Relaxed structures from a DFT study of these cases:
- C on O's site with added H near the interface of amorphous SiO2 on amorphous InGaZnO4
- C on O's site near the interface of amorphous SiO2 on amorphous InGaZnO4

They can include metastable forms and reference structures, such as a clean host or a free molecule. Learned potentials proposed many of the starting structures, and made any amorphous part.

A periodic cell (CGa20HIn20O149Si35Zn20, charge +3), relaxed in r2SCAN:
246
Lattice="11 0 0 0 11 0 0 0 26.3236" pbc="T T T"
O 6.87 4.63 0.014
Si 9.25 10.165 0.09
O 4.674 10.37 0.088
O 7.567 10.059 0.184
O 6.71 1.988 0.435
O 9.735 0.609 0.494
Zn 8.866 2.232 0.501
Zn 0.45 5.872 0.462
O 1.505 7.581 0.467
O 4.627 3.834 0.552
Ga 6.216 0.255 0.677
O 2.147 2.573 0.695
O 2.019 10.469 0.789
In 5.369 5.887 0.875
O 9.56 6.138 0.964
O 6.571 7.584 1.153
O 9.929 9.111 1.164
Ga 0.796 8.89 1.699
Zn 3.04 3.934 1.902
In 8.554 7.613 1.88
O 9.068 3.419 2.027
O 1.096 4.852 2.12
In 1.882 1.101 2.165
O 5.98 10.929 2.467
Zn 4.631 9.483 2.606
O 4.329 5.481 2.669
O 2.859 8.472 2.706
Ga 10.679 3.778 2.796
O 0.056 7.703 3.116
O 0.731 10.346 3.065
O 0.377 2.138 3.23
Zn 7.829 2.623 3.185
O 5.976 2.951 3.203
O 3.076 2.611 3.409
O 3.418 10.99 3.424
Zn 1.014 6.126 3.625
O 8.194 8.669 3.633
Zn 3.796 7.06 3.723
Zn 7.445 10.423 3.677
Ga 5.608 4.647 3.786
O 7.065 5.784 3.839
In 4.915 1.342 3.995
Ga 2.244 9.686 3.962
O 8.541 1.046 4.067
O 5.166 8.365 4.28
In 10.581 0.601 4.388
O 10.312 4.734 4.401
Zn 6.887 7.563 4.821
In 9.996 8.295 4.821
O 2.437 6.391 4.929
O 6.224 0.025 5.183
Ga 2.397 2.409 5.15
In 8.387 5.066 5.343
O 4.859 4.809 5.458
O 1.293 1.017 5.61
O 1.792 9.231 5.616
O 7.258 3.337 5.652
O 9.887 10.147 5.737
O 4.105 2.014 5.881
O 8.576 7.099 5.862
Zn 5.135 9.456 5.916
In 7.673 1.226 6.129
O 1.831 3.909 6.1
Zn 0.163 4.789 6.195
O 0.163 6.954 6.186
Ga 3.22 5.166 6.251
Ga 1.847 7.669 6.545
Ga 5.654 3.67 6.784
H 10.598 1.962 6.903
O 6.2 8.133 7.009
O 3.95 10.329 7.089
C 9.52 2.003 7.172
In 1.847 10.725 7.229
O 9.46 4.987 7.31
O 3.104 6.628 7.415
Ga 4.466 1.009 7.555
O 6.099 1.929 7.564
Ga 9.882 6.872 7.579
Zn 9.744 10.297 7.686
O 4.008 4.14 7.777
O 6.604 5.04 7.763
O 7.747 10.814 7.955
Zn 5.409 6.622 8.12
Ga 7.414 8.927 8.116
O 9.206 8.446 8.246
O 1.587 8.792 8.237
O 9.298 2.572 8.264
O 2.81 1.421 8.408
O 0.198 0.199 8.5
Ga 7.992 4.185 8.638
Ga 2.697 3.264 8.672
O 0.304 6.428 8.824
O 0.884 3.515 8.943
Ga 6.879 1.03 9.274
In 2.335 7.14 9.444
O 5.097 0.443 9.492
O 4.489 7.542 9.549
Zn 0.122 1.814 9.622
Ga 10.856 4.897 9.656
O 7.063 2.926 9.778
O 6.934 8.796 9.883
Zn 0.679 9.502 9.881
O 8.996 4.963 9.971
In 4.973 9.436 10.204
O 3.514 3.109 10.411
Zn 5.382 3.719 10.544
O 6.17 5.554 10.741
In 3.204 1.041 10.75
O 3.176 5.766 10.758
O 7.64 0.439 10.862
O 10.263 10.188 10.929
O 3.121 10.016 10.959
O 1.206 1.338 11.222
O 1.347 8.078 11.157
In 8.391 9.423 11.225
O 9.867 2.278 11.338
O 0.514 4.941 11.376
Ga 7.927 5.691 11.38
Ga 4.732 6.545 11.375
Zn 2.377 4.255 11.566
In 7.84 2.31 11.82
O 8.816 7.227 11.815
Ga 10.685 0.662 12.013
O 4.887 8.294 12.138
O 5.721 2.462 12.17
Zn 10.465 3.777 12.538
In 0.292 6.84 12.461
O 7.801 4.33 12.63
In 2.731 8.931 12.787
O 3.439 1.284 12.927
O 4.61 5.554 13.138
O 7.601 9.406 13.191
Si 5.012 1.517 13.361
O 5.8 0.109 13.465
O 2.396 4.208 13.528
O 2.286 6.873 13.467
O 9.908 10.908 13.509
O 10.282 5.418 13.642
Ga 5.785 9.007 13.656
Zn 8.558 7.746 13.755
O 10.457 8.272 13.763
O 1.359 10.14 13.773
O 10.988 2.464 13.925
In 6.101 4.149 13.945
O 8.305 1.96 14.017
Si 3.178 5.606 13.979
Zn 7.75 0.111 14.131
Si 10.862 9.771 14.233
In 2.129 2.248 14.265
O 6.61 7.484 14.476
O 5.012 2.514 14.616
O 4.114 9.163 14.555
Si 9.637 2.388 14.896
Si 9.866 5.347 15.205
O 9.313 3.861 15.484
O 8.704 6.486 15.465
O 3.489 5.622 15.555
O 6.483 5.065 15.673
Si 7.048 6.537 15.733
O 10.395 9.856 15.797
O 9.95 1.42 16.134
O 0.151 5.661 16.101
Si 4.128 9.68 16.12
O 2.049 2.041 16.209
O 5.471 10.593 16.201
O 7.947 10.841 16.372
O 2.826 10.531 16.522
Si 9.581 10.941 16.671
O 4.385 3.688 17.092
Si 3.622 5.095 17.094
O 6.726 7.265 17.126
O 4.353 8.465 17.138
Si 6.553 0.197 17.229
Si 2.502 0.947 17.289
O 6.324 1.786 17.396
Si 0.614 5.546 17.643
O 2.12 4.96 17.688
Si 5.334 7.46 17.946
Si 4.988 2.515 18.006
O 4.494 6.09 18.029
O 3.841 1.371 18.11
O 0.585 7.051 18.243
O 9.884 10.766 18.226
O 1.308 0.757 18.35
O 10.576 4.605 18.454
O 6.538 10.487 18.672
Si 10.89 0.709 19.107
O 10.107 2.118 19.207
O 5.81 8.066 19.374
O 5.396 3.122 19.451
O 2.611 8.166 19.561
Si 10.339 3.625 19.72
Si 1.165 7.442 19.692
Si 5.914 9.616 19.891
O 4.38 9.996 20.26
O 3.129 4.047 20.399
O 1.357 6.08 20.53
O 0.181 8.457 20.477
O 0.129 0.092 20.566
O 0.655 3.567 20.643
O 9.098 4.155 20.642
Si 4.704 3.901 20.678
Si 3.336 8.898 20.819
O 5.258 5.415 20.873
Si 1.779 4.622 21.053
O 6.752 9.841 21.241
Si 0.601 9.767 21.349
O 2.194 9.692 21.644
O 4.028 7.73 21.728
O 4.928 3.074 22.049
Si 4.994 6.478 22.063
Si 8.805 4.034 22.227
O 6.45 7.045 22.431
O 7.521 3.108 22.5
O 1.92 4.76 22.655
O 10.88 9.781 22.779
Si 6.78 10.444 22.76
O 6.089 0.901 22.86
O 10.152 3.492 22.942
O 8.88 8.097 22.852
Si 6.104 2.498 22.984
O 8.521 5.471 22.991
O 8.366 10.676 23.069
Si 7.833 6.939 23.208
O 4.355 5.646 23.335
Si 9.439 9.524 23.406
O 6.097 9.468 23.836
Si 2.907 5.11 23.865
O 5.786 2.948 24.52
Si 10.541 3.501 24.51
O 2.318 6.375 24.725
O 0.698 2.415 24.804
O 2.953 3.747 24.765
O 7.554 6.973 24.828
O 2.793 9.147 25.034
O 9.649 9.496 25.005
O 2.934 0.969 25.111
O 10.864 4.99 25.126
O 9.091 3.237 25.241
Si 2.213 2.429 25.391
In 8.692 5.329 25.611
In 6.166 8.511 25.593
Si 2.723 7.635 25.658
Si 3.09 10.525 25.867
Si 5.942 3.295 26.081
O 4.276 7.354 26.142

A periodic cell (CGa20HIn20O149Si35Zn20, charge +3), relaxed in r2SCAN:
246
Lattice="11 0 0 0 11 0 0 0 26.3236" pbc="T T T"
O 6.871 4.625 0.052
O 7.524 10.049 0.097
Si 9.198 10.125 0.051
O 4.65 10.39 0.109
O 9.714 0.563 0.434
O 6.706 1.973 0.426
Zn 8.881 2.197 0.436
Zn 0.455 5.898 0.41
O 4.615 3.837 0.527
O 1.48 7.623 0.479
Ga 6.209 0.24 0.689
O 2.166 2.536 0.707
O 1.979 10.453 0.784
In 5.365 5.879 0.91
O 9.56 6.146 0.977
O 6.535 7.613 1.199
O 9.826 9.104 1.194
Ga 0.703 8.97 1.632
Zn 3.099 3.905 1.902
In 8.496 7.552 1.949
O 9.117 3.37 1.976
O 1.178 4.849 2.014
In 1.944 1.095 2.201
O 6.097 10.852 2.485
Zn 4.781 9.396 2.635
Ga 10.74 3.787 2.703
O 4.421 5.421 2.723
O 3.065 8.394 2.705
Zn 7.841 2.485 3.036
O 5.992 2.891 3.066
O 0.161 7.771 3.097
O 0.793 10.354 3.066
O 0.434 2.172 3.263
O 3.14 2.593 3.428
O 3.494 10.971 3.388
Zn 1.154 6.181 3.451
Ga 5.704 4.543 3.842
Zn 3.95 7.005 3.796
O 8.224 8.538 3.789
Zn 7.517 10.351 3.781
O 7.106 5.802 3.87
Ga 2.335 9.614 3.869
O 8.613 0.996 4.021
In 4.991 1.306 4.006
O 10.367 4.928 4.164
In 10.651 0.61 4.426
O 5.27 8.347 4.378
In 10.068 8.228 4.82
O 2.468 6.382 4.898
Zn 6.927 7.464 5.039
O 6.318 0.061 5.235
Ga 2.466 2.39 5.164
In 8.451 4.907 5.204
O 7.043 3.352 5.443
O 4.863 4.855 5.467
O 1.352 1.017 5.647
O 1.992 9.263 5.584
O 10.002 10.088 5.745
O 4.183 2.007 5.911
Zn 0.278 4.849 5.9
Zn 5.199 9.485 5.951
In 7.787 1.379 6.116
O 1.88 3.887 6.088
O 8.748 6.819 6.105
O 0.251 6.978 6.151
Ga 3.234 5.158 6.269
Ga 1.949 7.689 6.467
O 9.646 3.974 6.71
Ga 5.6 3.639 6.761
H 10.539 2.161 6.985
C 9.535 2.596 7.034
O 6.343 8.092 7.002
O 4.061 10.301 7.208
In 1.925 10.719 7.243
O 3.097 6.615 7.408
Ga 4.538 1.013 7.633
O 6.168 1.961 7.605
Ga 10.007 7.069 7.576
Zn 9.833 10.387 7.68
O 3.984 4.112 7.801
O 6.652 4.943 7.758
O 7.83 10.87 7.924
Ga 7.479 9.002 8.121
Zn 5.589 6.57 8.228
O 1.57 8.764 8.193
O 9.283 8.564 8.304
O 2.855 1.394 8.429
O 9.094 2.561 8.39
O 0.288 0.227 8.564
Ga 2.662 3.22 8.688
O 0.254 6.274 8.683
Ga 7.84 3.968 8.769
O 0.853 3.421 9.054
Ga 6.939 1.012 9.276
In 2.327 7.11 9.388
O 5.146 0.457 9.547
Zn 10.702 1.835 9.476
O 4.505 7.522 9.518
Ga 10.791 4.823 9.648
O 8.925 5.058 9.781
O 6.93 2.869 9.94
O 6.936 8.85 9.861
Zn 0.888 9.621 9.962
In 4.91 9.448 10.12
O 3.459 3.099 10.448
Zn 5.295 3.718 10.676
O 6.147 5.568 10.732
O 3.144 5.742 10.721
O 7.732 0.424 10.842
O 2.946 10.045 10.819
In 3.145 1.077 10.876
O 10.385 10.271 10.967
O 1.349 8.028 11.116
In 8.484 9.431 11.172
O 9.86 2.288 11.267
Ga 7.932 5.716 11.3
O 0.386 4.972 11.374
Ga 4.687 6.547 11.38
Zn 2.248 4.261 11.544
O 8.857 7.23 11.75
O 1.324 1.582 11.869
In 7.83 2.249 11.868
Ga 10.696 0.753 12.058
O 4.816 8.358 12.08
O 5.746 2.499 12.282
O 7.92 4.333 12.548
In 0.269 6.859 12.464
Zn 10.263 3.874 12.565
In 2.709 8.921 12.78
O 3.594 1.133 12.988
O 4.608 5.531 13.105
O 7.638 9.383 13.104
O 2.279 6.842 13.424
O 5.919 0.086 13.509
Si 5.099 1.486 13.475
O 2.392 4.159 13.482
O 9.884 10.964 13.531
Ga 5.788 9.069 13.598
O 10.225 5.512 13.688
Zn 8.547 7.739 13.709
O 10.439 8.321 13.742
O 1.341 10.16 13.754
O 10.792 2.587 13.943
Si 3.158 5.552 13.941
In 1.926 2.085 13.959
In 6.152 4.115 13.954
O 8.194 1.996 14.052
Zn 7.831 0.06 14.151
Si 10.842 9.809 14.232
O 6.568 7.543 14.43
O 4.097 9.186 14.507
O 5.168 2.464 14.726
Si 9.502 2.476 14.944
Si 9.795 5.415 15.241
O 9.162 3.954 15.516
O 3.453 5.618 15.519
O 8.657 6.585 15.479
O 6.45 5.137 15.627
Si 6.993 6.617 15.703
O 10.386 9.921 15.796
O 2.072 2.002 15.935
O 0.09 5.678 16.13
Si 4.072 9.682 16.082
O 9.834 1.484 16.163
O 5.419 10.583 16.205
O 7.908 10.817 16.371
O 2.756 10.513 16.462
Si 9.537 10.979 16.678
Si 2.441 0.989 17.114
O 4.39 3.715 17.063
Si 3.588 5.095 17.057
O 6.646 7.328 17.096
O 4.26 8.465 17.107
Si 6.507 0.184 17.226
O 6.29 1.771 17.41
O 2.09 4.934 17.662
Si 0.593 5.541 17.654
Si 5.254 7.483 17.924
O 3.756 1.398 17.988
Si 4.934 2.51 17.965
O 4.436 6.101 18.005
O 1.214 0.888 18.16
O 9.845 10.792 18.23
O 0.584 7.045 18.252
O 10.553 4.609 18.471
O 6.494 10.479 18.672
Si 10.887 0.75 19.053
O 10.065 2.128 19.242
O 5.305 3.082 19.439
O 5.731 8.074 19.36
O 2.59 8.174 19.578
Si 10.306 3.637 19.74
Si 1.144 7.449 19.702
Si 5.869 9.616 19.896
O 4.345 10.006 20.301
O 3.085 4.054 20.441
O 0.249 0.111 20.478
O 0.15 8.471 20.464
O 1.326 6.097 20.559
O 0.616 3.584 20.669
Si 4.663 3.88 20.678
O 9.063 4.177 20.653
Si 3.312 8.889 20.847
O 5.236 5.39 20.872
Si 1.738 4.638 21.085
O 6.723 9.832 21.242
Si 0.588 9.784 21.322
O 4.011 7.71 21.733
O 2.163 9.651 21.693
O 4.91 3.058 22.049
Si 4.97 6.454 22.06
Si 8.776 4.019 22.235
O 6.43 7.017 22.429
O 7.508 3.068 22.489
O 1.869 4.779 22.69
O 10.797 9.848 22.714
O 8.864 8.064 22.848
Si 6.711 10.414 22.773
O 6.044 0.883 22.884
O 10.136 3.481 22.933
Si 6.084 2.481 22.985
O 8.481 5.441 23.028
O 8.287 10.629 23.139
Si 7.804 6.918 23.218
O 4.323 5.635 23.339
Si 9.403 9.5 23.399
O 5.991 9.427 23.815
Si 2.884 5.098 23.886
O 5.795 2.962 24.519
Si 10.523 3.512 24.498
O 0.67 2.428 24.835
O 2.936 3.722 24.764
O 2.307 6.347 24.787
O 7.521 6.974 24.839
O 2.801 9.133 25.04
O 9.667 9.431 24.997
O 2.896 0.946 25.101
O 10.831 5.01 25.104
O 9.067 3.251 25.219
Si 2.195 2.412 25.401
In 8.677 5.336 25.622
In 6.12 8.501 25.587
Si 2.718 7.634 25.686
Si 3.072 10.516 25.874
Si 5.942 3.293 26.084
O 4.271 7.341 26.163

A periodic cell (CGa20HIn20O149Si35Zn20, charge +4, net moment 1 μB), relaxed in r2SCAN:
246
Lattice="11 0 0 0 11 0 0 0 26.3236" pbc="T T T"
O 6.798 4.625 0.059
O 7.43 10.014 0.109
Si 9.101 10.14 0.137
O 6.616 1.967 0.464
Zn 8.798 2.221 0.514
O 4.55 3.811 0.538
Zn 0.336 5.836 0.503
O 1.399 7.566 0.474
Ga 6.116 0.229 0.678
O 9.514 0.539 0.749
O 2.115 2.533 0.685
O 1.925 10.429 0.737
In 5.249 5.874 0.831
O 9.414 6.115 0.957
O 9.731 9.014 1.175
O 6.305 7.703 1.302
Ga 0.571 8.838 1.634
Zn 3.011 3.88 1.91
In 8.349 7.505 1.924
In 1.872 1.039 2.119
O 9.073 3.357 2.089
O 1.06 4.779 2.096
Zn 5.065 8.973 2.461
O 5.949 10.778 2.456
O 3.191 8.333 2.619
O 4.387 5.394 2.686
Ga 10.707 3.668 2.824
O 0.747 10.159 3.042
O 0.092 7.588 3.076
O 0.372 2.002 3.23
Zn 7.887 2.469 3.215
O 6.044 2.811 3.308
O 3.274 0.065 3.386
O 3.056 2.659 3.46
Zn 1.073 6.035 3.604
O 8.191 8.589 3.686
Zn 7.414 10.337 3.694
Ga 5.671 4.548 3.758
Zn 3.894 6.944 3.804
Ga 2.408 9.521 3.754
O 7.13 5.699 3.867
In 4.856 1.226 3.972
O 8.566 0.919 4.178
In 10.621 0.426 4.356
O 10.409 4.625 4.445
O 5.265 8.225 4.392
In 10.045 8.189 4.772
O 2.479 6.272 4.916
Zn 6.951 7.474 5.003
Ga 2.371 2.355 5.166
O 6.182 10.942 5.17
In 8.488 4.967 5.321
O 4.923 4.65 5.44
O 2.115 9.194 5.508
O 1.131 1.085 5.774
O 7.421 3.248 5.812
O 10.053 9.998 5.775
O 4.003 1.776 5.874
O 8.682 6.993 5.884
Zn 5.093 9.402 5.946
In 7.612 1.122 6.141
O 1.886 3.843 6.205
Zn 0.255 4.794 6.241
O 0.25 6.917 6.161
Ga 3.302 5.082 6.25
Ga 1.956 7.645 6.482
H 10.892 1.7 6.62
Ga 5.763 3.679 6.846
O 6.296 8.145 7.003
C 9.807 1.859 7.091
In 1.949 10.64 7.197
O 4.062 10.23 7.304
O 9.485 4.924 7.36
O 3.255 6.602 7.354
O 6.095 1.895 7.55
Ga 4.464 0.99 7.595
Ga 9.95 6.851 7.562
O 6.602 5.15 7.727
Zn 9.93 10.151 7.737
O 4.08 4.071 7.773
O 7.865 10.861 7.912
Zn 5.337 6.695 8.048
O 9.54 2.335 8.145
O 1.612 8.72 8.116
Ga 7.47 8.96 8.129
O 9.233 8.393 8.266
O 2.821 1.401 8.437
O 0.342 0.121 8.555
Ga 8.007 4.396 8.633
Ga 2.716 3.251 8.65
O 0.385 6.352 8.752
O 0.904 3.482 8.98
Ga 6.934 1.087 9.273
In 2.334 7.158 9.408
O 4.492 7.601 9.529
O 5.149 0.528 9.565
Zn 0.226 1.756 9.676
O 7.169 3.01 9.667
Ga 10.898 4.886 9.679
O 6.954 8.936 9.878
O 9.04 5.052 9.994
Zn 0.946 9.699 10.044
In 4.938 9.5 10.128
O 3.556 3.155 10.387
Zn 5.433 3.777 10.515
O 6.205 5.623 10.721
O 3.218 5.799 10.703
O 7.746 0.538 10.826
In 3.254 1.104 10.773
O 3.002 10.059 10.832
O 10.344 10.274 10.968
O 1.369 8.085 11.137
In 8.456 9.511 11.217
O 1.261 1.39 11.307
O 9.928 2.351 11.341
Ga 4.748 6.613 11.343
O 0.564 4.998 11.38
Ga 7.953 5.771 11.401
Zn 2.429 4.305 11.546
In 7.9 2.394 11.814
O 8.863 7.298 11.813
Ga 10.715 0.74 12.092
O 5.765 2.485 12.095
O 4.857 8.395 12.095
In 0.271 6.897 12.454
Zn 10.563 3.822 12.561
O 7.788 4.399 12.624
In 2.733 8.96 12.777
O 3.496 1.304 12.92
O 4.612 5.628 13.109
O 7.612 9.458 13.154
Si 5.072 1.573 13.322
O 2.278 6.911 13.45
O 5.846 0.163 13.453
O 2.422 4.238 13.502
O 9.9 10.944 13.547
O 10.285 5.46 13.633
Ga 5.787 9.087 13.626
O 1.356 10.189 13.745
Zn 8.561 7.821 13.757
O 10.47 8.314 13.79
O 0.011 2.478 13.927
In 6.109 4.243 13.94
O 8.329 2.012 13.987
Si 3.179 5.651 13.961
Zn 7.782 0.152 14.139
In 2.175 2.28 14.253
Si 10.872 9.813 14.258
O 6.6 7.558 14.453
O 4.105 9.23 14.525
O 5.054 2.587 14.562
Si 9.646 2.433 14.892
Si 9.855 5.4 15.196
O 8.689 6.541 15.439
O 9.312 3.908 15.465
O 3.483 5.651 15.535
O 6.462 5.145 15.673
Si 7.033 6.616 15.721
O 10.414 9.909 15.823
O 9.933 1.469 16.137
O 0.128 5.713 16.105
Si 4.107 9.734 16.1
O 2.046 2.089 16.193
O 5.452 10.644 16.176
O 7.936 10.883 16.358
O 2.803 10.581 16.51
Si 9.57 10.99 16.679
O 4.369 3.723 17.083
Si 3.606 5.131 17.081
O 6.707 7.347 17.109
O 4.324 8.511 17.11
Si 6.533 0.238 17.214
Si 2.474 0.995 17.286
O 6.301 1.826 17.392
Si 0.595 5.589 17.646
O 2.102 5 17.672
Si 5.306 7.512 17.925
Si 4.964 2.552 18.006
O 4.479 6.134 18.003
O 3.815 1.41 18.11
O 0.575 7.094 18.243
O 9.848 10.826 18.238
O 1.263 0.832 18.335
O 10.551 4.655 18.462
O 6.499 10.518 18.649
Si 10.854 0.772 19.116
O 10.051 2.173 19.234
O 5.765 8.105 19.363
O 5.365 3.159 19.455
O 2.592 8.215 19.573
Si 10.289 3.686 19.734
Si 1.149 7.485 19.694
Si 5.886 9.653 19.878
O 4.364 10.037 20.293
O 3.078 4.055 20.383
O 1.343 6.119 20.528
O 0.155 8.493 20.476
O 0.108 0.138 20.567
O 0.6 3.61 20.659
Si 4.652 3.927 20.675
O 9.064 4.248 20.673
Si 3.307 8.944 20.839
O 5.183 5.448 20.884
Si 1.741 4.652 21.042
O 6.761 9.879 21.206
Si 0.564 9.806 21.349
O 2.156 9.733 21.659
O 3.985 7.77 21.755
O 4.871 3.112 22.056
Si 4.932 6.504 22.078
Si 8.752 4.088 22.251
O 6.403 7.048 22.444
O 7.464 3.163 22.492
O 1.876 4.774 22.646
Si 6.735 10.472 22.727
O 6.05 0.933 22.827
O 10.821 9.804 22.771
Si 6.056 2.526 22.971
O 10.088 3.52 22.966
O 8.825 8.118 22.989
O 8.452 5.496 23.11
O 8.307 10.701 23.1
Si 7.744 6.978 23.285
O 4.293 5.678 23.363
Si 9.4 9.575 23.447
O 6.011 9.477 23.756
Si 2.849 5.101 23.865
O 5.758 2.957 24.522
Si 10.468 3.483 24.532
O 2.891 3.721 24.746
O 0.622 2.398 24.831
O 2.218 6.329 24.754
O 7.394 7.002 24.904
O 2.703 9.109 25.001
O 9.663 9.64 25.044
O 2.852 0.942 25.073
O 10.77 4.968 25.167
O 9.014 3.193 25.254
Si 2.155 2.406 25.376
In 5.974 8.56 25.531
In 8.599 5.307 25.567
Si 2.612 7.613 25.65
Si 3.002 10.496 25.824
Si 5.878 3.278 26.087
O 4.185 7.335 26.1
O 4.608 10.352 26.316

A periodic cell (CGa20HIn20O149Si35Zn20, charge +4, net moment 1 μB), relaxed in r2SCAN:
246
Lattice="11 0 0 0 11 0 0 0 26.3236" pbc="T T T"
O 6.817 4.625 0.059
O 7.447 10.026 0.073
Si 9.119 10.144 0.084
O 4.61 10.367 0.05
Zn 0.382 5.894 0.39
O 6.618 1.967 0.451
Zn 8.781 2.225 0.494
O 4.562 3.837 0.526
O 1.437 7.609 0.478
O 9.561 0.564 0.612
Ga 6.145 0.225 0.7
O 2.134 2.509 0.688
O 1.913 10.423 0.751
In 5.296 5.886 0.857
O 9.465 6.144 0.937
O 9.751 9.076 1.188
O 6.362 7.716 1.319
Ga 0.627 8.969 1.593
Zn 3.061 3.871 1.883
In 8.408 7.531 1.929
O 1.151 4.818 1.967
O 9.084 3.355 2.061
In 1.916 1.069 2.172
Zn 5.112 8.992 2.505
O 6.081 10.757 2.484
Ga 10.75 3.744 2.703
O 4.438 5.406 2.706
O 3.24 8.322 2.662
O 0.18 7.716 3.042
O 0.811 10.262 3.074
O 0.407 2.106 3.238
Zn 7.92 2.447 3.211
O 6.066 2.826 3.219
O 3.417 0.042 3.303
Zn 1.246 6.18 3.345
O 3.134 2.646 3.447
Ga 5.704 4.535 3.782
O 8.233 8.508 3.783
Ga 2.461 9.564 3.752
Zn 7.502 10.306 3.785
O 7.15 5.726 3.902
Zn 3.977 6.946 3.858
In 4.956 1.218 3.97
O 8.63 0.931 4.216
O 10.416 4.869 4.178
In 10.713 0.542 4.448
O 5.336 8.225 4.438
In 10.104 8.203 4.757
O 2.474 6.273 4.88
Zn 6.994 7.401 5.113
Ga 2.504 2.376 5.178
In 8.547 4.876 5.208
O 6.252 10.944 5.221
O 4.945 4.753 5.459
O 2.255 9.247 5.519
O 7.305 3.24 5.643
O 1.357 1.028 5.687
Zn 0.481 4.992 5.8
O 10.112 10.015 5.776
O 4.199 1.909 5.903
Zn 5.145 9.384 5.987
O 8.81 6.806 6.075
O 0.311 7.033 6.122
In 7.669 1.201 6.171
O 1.945 3.853 6.173
Ga 3.326 5.115 6.293
Ga 2.017 7.715 6.452
Ga 5.705 3.625 6.79
O 9.876 4.177 6.83
H 10.758 2.3 6.963
O 6.39 8.062 7.039
C 9.848 2.879 7.133
In 1.98 10.698 7.222
O 4.125 10.241 7.329
O 3.142 6.603 7.378
Ga 10.065 7.081 7.55
Ga 4.536 0.996 7.642
O 6.174 1.919 7.625
Zn 9.93 10.332 7.707
O 4.077 4.09 7.815
O 6.72 4.964 7.75
O 7.898 10.899 7.91
O 1.587 8.763 8.135
Ga 7.515 9.002 8.129
O 9.151 2.602 8.257
Zn 5.648 6.56 8.298
O 9.307 8.547 8.306
O 2.865 1.4 8.416
O 0.346 0.233 8.571
Ga 2.694 3.229 8.665
O 0.304 6.29 8.664
Ga 7.889 4.003 8.781
O 0.886 3.426 9.081
Ga 6.929 1.012 9.333
In 2.343 7.124 9.369
O 4.514 7.542 9.507
O 5.145 0.492 9.598
Zn 10.813 1.809 9.552
Ga 10.843 4.856 9.653
O 8.974 5.058 9.807
O 6.988 2.879 9.914
O 6.951 8.931 9.858
Zn 0.944 9.663 9.997
In 4.898 9.466 10.097
O 3.49 3.111 10.426
Zn 5.329 3.731 10.665
O 6.163 5.604 10.674
O 3.169 5.75 10.687
O 2.929 10.065 10.796
O 7.774 0.454 10.86
In 3.167 1.097 10.875
O 10.401 10.308 10.957
O 1.358 8.036 11.097
In 8.504 9.457 11.203
O 9.882 2.315 11.261
Ga 7.939 5.734 11.311
O 0.439 5.003 11.371
Ga 4.694 6.565 11.373
Zn 2.297 4.273 11.531
O 8.864 7.25 11.745
O 1.329 1.605 11.839
In 7.856 2.286 11.891
Ga 10.709 0.766 12.091
O 4.81 8.377 12.066
O 5.749 2.477 12.234
In 0.272 6.878 12.463
Zn 10.384 3.864 12.561
O 7.849 4.364 12.554
In 2.708 8.937 12.782
O 3.594 1.13 12.979
O 4.602 5.539 13.082
O 7.633 9.383 13.114
Si 5.107 1.491 13.445
O 2.279 6.853 13.409
O 5.918 0.089 13.496
O 2.39 4.167 13.47
O 9.862 10.954 13.525
Ga 5.777 9.075 13.599
O 10.224 5.501 13.662
Zn 8.54 7.746 13.715
O 10.44 8.323 13.746
O 1.322 10.182 13.734
O 10.804 2.553 13.932
Si 3.154 5.564 13.932
O 8.199 1.999 14.041
In 1.953 2.09 13.969
In 6.137 4.141 13.961
Zn 7.814 0.063 14.171
Si 10.832 9.815 14.238
O 6.54 7.54 14.421
O 4.079 9.202 14.498
O 5.162 2.48 14.69
Si 9.506 2.474 14.936
Si 9.787 5.419 15.22
O 8.64 6.585 15.447
O 9.166 3.954 15.493
O 3.45 5.624 15.505
O 6.436 5.144 15.643
Si 6.976 6.625 15.701
O 10.371 9.928 15.799
O 2.054 2.014 15.943
O 0.071 5.694 16.118
Si 4.053 9.699 16.079
O 9.828 1.489 16.157
O 5.397 10.607 16.183
O 7.89 10.835 16.358
O 2.733 10.525 16.463
Si 9.521 10.988 16.68
Si 3.57 5.105 17.05
Si 2.415 0.998 17.126
O 4.361 3.718 17.055
O 6.64 7.346 17.09
O 4.253 8.48 17.096
Si 6.482 0.201 17.212
O 6.264 1.787 17.404
O 2.068 4.955 17.646
Si 0.569 5.56 17.646
Si 5.242 7.494 17.916
O 3.733 1.403 17.996
Si 4.908 2.52 17.967
O 4.425 6.112 17.989
O 1.181 0.911 18.165
O 0.563 7.065 18.239
O 9.815 10.815 18.234
O 10.527 4.634 18.47
O 6.463 10.483 18.649
Si 10.851 0.781 19.06
O 10.021 2.158 19.247
O 5.276 3.098 19.44
O 5.71 8.081 19.355
O 2.567 8.188 19.576
Si 10.264 3.669 19.743
Si 1.118 7.47 19.692
Si 5.848 9.625 19.88
O 4.33 10.014 20.306
O 3.041 4.069 20.412
O 0.122 8.496 20.448
O 0.208 0.14 20.486
O 1.289 6.117 20.552
O 0.57 3.603 20.676
Si 4.615 3.895 20.669
O 9.032 4.234 20.67
Si 3.284 8.906 20.846
O 5.186 5.405 20.874
Si 1.7 4.654 21.069
O 6.725 9.857 21.21
Si 0.556 9.805 21.314
O 3.97 7.725 21.744
O 2.132 9.675 21.683
O 4.842 3.082 22.051
Si 4.925 6.466 22.063
Si 8.727 4.06 22.246
O 6.391 7.022 22.433
O 7.44 3.133 22.481
O 1.838 4.782 22.675
O 10.764 9.85 22.708
Si 6.687 10.447 22.733
O 6.016 0.913 22.844
O 10.067 3.484 22.95
O 8.816 8.092 22.938
Si 6.03 2.508 22.968
O 8.436 5.47 23.104
O 8.255 10.665 23.132
Si 7.738 6.955 23.263
O 4.284 5.647 23.351
Si 9.375 9.549 23.416
O 5.946 9.452 23.752
Si 2.845 5.084 23.875
O 5.752 2.964 24.517
Si 10.463 3.483 24.511
O 2.891 3.7 24.746
O 0.616 2.403 24.837
O 2.248 6.313 24.797
O 7.406 7.002 24.887
O 2.746 9.11 25.011
O 9.665 9.556 25.015
O 2.843 0.924 25.078
O 10.768 4.985 25.109
O 9.014 3.218 25.248
Si 2.149 2.39 25.38
In 5.999 8.559 25.536
In 8.611 5.32 25.565
Si 2.657 7.617 25.663
Si 3.016 10.493 25.845
Si 5.886 3.285 26.081
O 4.227 7.338 26.116
